{"formula": "MgHg3S4", "sg": "No. 160", "xc": "PET-OMAD-S (machine-learned potential)", "remark": "without LO-TO splitting", "highest Γ-point phonon frequency [cm^-1]": 347}